Q: What does r²SCAN with HSE06 band edges give for a Li vacancy in CuLiO [I4/mmm] (defect formation energy minimized over growth conditions)?
A: The formation energy with Fermi level at valence band top (charge 0) is 1.41 eV and the formation energy with Fermi level at valence band top (charge -1) is 1.61 eV.

Task: estimate the DFT-r2SCAN result for the (001) surface plane of moganite (SiO2) (terminated by O over Si).
Answer: surface energy 2.35 J/m2
Measurements on SiO2 (phase not stated) find a mean surface energy of 0.2577 J/m² (powder, filler surface in air, sum of dispersion and polar components, gravimetric wetting measurement).

Q: What does DFT-r2SCAN give for V4Bi6CaO20 [P-1]?
A: The formation energy is -2.10 eV/atom.

Q: What does DFT-HSE06 give for Al2O3(001) [Pbcn] (terminated by a half layer of O over O and Al, from the bulk band edges)?
A: The electron affinity is 1.71 eV.
As measured, Al2O3 (phase not stated) has an electron affinity of 1.92 eV.